Calculated properties

| crystal | case | theory | remark | result |
|---|---|---|---|---|
| V_In near the Al₂O₃/In-terminated InP(001) interface | site 1.2 Å inside InP from interface 1, where the upper (001) face of InP, terminated by cations, meets Al₂O₃, with 2 O and 2 P nearest neighbours | DFT-r2SCAN | one site in one model; the defect moves or rebonds away from this site; includes a wider rearrangement of the stack; not converged with the cell's size; a charge may be bound only by the small cell; the same calculation in HSE06 missed its lab check | Et − Ev (+3/+1), InP 0.15 eV |
| interstitial H near the interface of HfO2 on In-terminated InP(001) | 6.2 Å into the InP from interface 2, the lower cation-terminated (001) face of InP against HfO2, bonded to 1 P at charge +1, bonded to 1 In at charge -1 | HISS | one site in one model; one charge is only metastable; its depth differs with its charge; the same calculation in HSE06 missed its lab check | Et − Ev (+1/0), InP 1.97 eV |